Calculated properties

Formula & Symmetry & System & Theory & Substitution energy [eV] \\
\hline
MoVS$_{3}$Se & Pmm2 & P$_{\mathrm{S}}$ defect (site 2 of 3), sublattice concentration 1/12 & HSE06+D3(BJ) & 1.95 \\